Simulation summary

Within DFT (r2SCAN), Fe₄Rh₃Pt (No. 51) is found to have a sizes of spin moments (with spin-orbit coupling, Fe) of 3.41 μB, a sizes of spin moments (with spin-orbit coupling, Pt) of 0.50 μB and a net spin moment (with spin-orbit coupling) of 16.93 μB per formula unit.
NiMnI₆ (No. 12) was studied in r²SCAN+U+rVV10, where its sizes of spin moments (with spin-orbit coupling, Ni) equals 1.45 μB, its sizes of spin moments (with spin-orbit coupling, Mn) equals 4.27 μB, its sizes of spin moments (with spin-orbit coupling, I) equals 0.12 μB and its net spin moment (with spin-orbit coupling) equals 2.01 μB per formula unit.